DFT results

r²SCAN gives the (001) surface of CrB-type NbB (NbB termination above NbB) an outer atoms move out from slab middle (Nb) of -0.07 Å and an outer atoms move out from slab middle (B) of -0.13 Å.
r²SCAN gives the (011) surface of orthorhombic Nd3Cu4Ge4 (Immm, No. 71) (Nd termination above Cu and Ge) an outer atoms move out from slab middle (Nd) of 0.00 Å.
r²SCAN predicts that the (001) surface of monoclinic La2GaN3 (C2/c, No. 15) (N termination above La) has an outer atoms move out from slab middle (N) of -0.21 Å.
r2SCAN+rVV10 predicts that the (110) surface of cubic Rb3BiSe3 (P2_13, No. 198) (Se termination above Rb) has an outer atoms move out from slab middle (Se) of -0.11 Å.
r²SCAN gives the (001) surface of triclinic Gd2Zn(SO4)2(TeO3)2 (P-1, No. 2) (Gd termination above O) an outer atoms move out from slab middle (Gd) of -0.51 Å.
r²SCAN predicts that the (10-2) surface of monoclinic GdTa3O9 (P2_1/m, No. 11) (2 O termination above 2 O and O) has an outer atoms move out from slab middle (O) of -1.24 Å.
r²SCAN gives the (101) surface of UFeSi (Pnma) (ending in U over USi) an outer atoms move out from slab middle (U) of -0.09 Å.
r²SCAN predicts that the (10-11) surface of Ti5Al2C3 (R-3m) (ending in half a plane of Ti over Al, Ti and Ti) has an outer atoms move out from slab middle (Ti) of -0.16 Å.
r²SCAN predicts that the (100) surface of MoCr2MnAl2 (P4mm) (ending in half a plane of CrMnAl over MoCrAl) has an outer atoms move out from slab middle (Cr) of 0.07 Å, an outer atoms move out from slab middle (Mn) of 0.06 Å and an outer atoms move out from slab middle (Al) of -0.12 Å.
r²SCAN gives the (001) surface of monoclinic SrSeO3 (P2_1/m, No. 11) (O termination above Se) an outer atoms move out from slab middle (O) of -0.22 Å.
r²SCAN gives the (010) surface of enargite-type Cu3PSe4 (Cu2Se2 termination above PSe) an outer atoms move out from slab middle (Cu) of -0.70 Å and an outer atoms move out from slab middle (Se) of 0.06 Å.
r2SCAN+rVV10 predicts that the (100) surface of orthorhombic CsEuBr3 (Pnma, No. 62) (2 Br termination above Cs) has an outer atoms move out from slab middle (Br) of -0.27 Å.
r²SCAN predicts that the (101) surface of orthorhombic HfFeP (Pnma, No. 62) (HfP termination above Hf) has an outer atoms move out from slab middle (Hf) of -0.15 Å and an outer atoms move out from slab middle (P) of 0.11 Å.
r²SCAN gives the (10-11) surface of Ba4RhO6 (R-3c) (ending in half a plane of Rh over 2 O) an outer atoms move out from slab middle (Rh) of -0.27 Å.
r²SCAN predicts that the (01-12) surface of rhombohedral Ti5Si (R32, No. 155) (half a layer of TiSi termination above Ti) has an outer atoms move out from slab middle (Si) of -0.30 Å and an outer atoms move out from slab middle (Ti) of -0.11 Å.
r²SCAN predicts that the (100) surface of triclinic SrCuO2(O2) (P-1, No. 2) (O termination above O, O and Sr) has an outer atoms move out from slab middle (O) of -0.53 Å.
r²SCAN predicts that the (001) surface of Ba2Ta6O15(TeO3)2 (C2/m) (ending in half a plane of O over Ba) has an outer atoms move out from slab middle (O) of -0.15 Å.
r²SCAN gives the (100) surface of tetragonal VMo2O6 (P4_2/mnm, No. 136) (3 O termination above VMo2) an outer atoms move out from slab middle (O) of 0.11 Å.
r²SCAN predicts that the (001) surface of tetragonal LiYbO2 (I4_1/amd, No. 141) (O termination above LiYb) has an outer atoms move out from slab middle (O) of -0.31 Å.
r²SCAN gives the (111) surface of antiperovskite Sc3SnC (half a layer of C termination above Sc3Sn) an outer atoms move out from slab middle (C) of -0.31 Å.
r²SCAN predicts that the (010) surface of Ni7PdSi8 (P-1) (ending in Ni over Si and Ni) has an outer atoms move out from slab middle (Ni) of -0.13 Å.
r2SCAN+U gives the (101) surface of monoclinic RbMnF4·H2O (C2/c, No. 15) (Rb termination above FH) an outer atoms move out from slab middle (Rb) of -0.16 Å.
r2SCAN+rVV10 predicts that the (10-12) surface of trigonal ordered Ba0.5Ca0.5AgSb (P-3m1, No. 164) (Sb termination above Ag) has an outer atoms move out from slab middle (Sb) of 0.03 Å.
r²SCAN predicts that the (100) surface of ZrVSi (P4/nmm) (ending in ZrVSi over ZrVSi) has an outer atoms move out from slab middle (Zr) of -0.09 Å, an outer atoms move out from slab middle (V) of -0.07 Å and an outer atoms move out from slab middle (Si) of 0.02 Å.
r²SCAN predicts that the (001) surface of monoclinic ZnPdGaO4 (C2/m, No. 12) (half a layer of Ga termination above Zn) has an outer atoms move out from slab middle (Ga) of 0.27 Å.
r²SCAN gives the (101) surface of tetragonal Ti2Mo2Ru (I4/mmm, No. 139) (Ti termination above Mo) an outer atoms move out from slab middle (Ti) of -0.12 Å.
r²SCAN predicts that the (001) surface of telluropalladinite (Pd9Te4) (Pd termination above Pd and Pd) has an outer atoms move out from slab middle (Pd) of -2.22 Å.
r²SCAN predicts that the (100) surface of orthorhombic Ca3Ga3Al2 (Cmcm, No. 63) (Ca3Ga3Al2 termination above Ca3Ga3Al2) has an outer atoms move out from slab middle (Ca) of 0.07 Å and an outer atoms move out from slab middle (Al) of -0.06 Å.
r²SCAN gives the (010) surface of orthorhombic TaW3 (Cmcm, No. 63) (TaW3 termination above TaW3) an outer atoms move out from slab middle (Ta) of 0.00 Å and an outer atoms move out from slab middle (W) of -0.08 Å.
r²SCAN gives the (100) surface of monoclinic AgVOF4 (P2_1/c, No. 14) (F (out of VF) termination above 2 F, V (out of VF) and AgO) an outer atoms move out from slab middle (F) of -0.10 Å.
r²SCAN predicts that the (10-10) surface of Hf2N2S (P-3m1) (ending in half a plane of S over HfN) has an outer atoms move out from slab middle (S) of 0.46 Å.
r2SCAN+rVV10 predicts that the (110) surface of tetragonal KAgSe (P4/nmm, No. 129) (half a layer of Ag termination above KSe) has an outer atoms move out from slab middle (Ag) of -0.84 Å.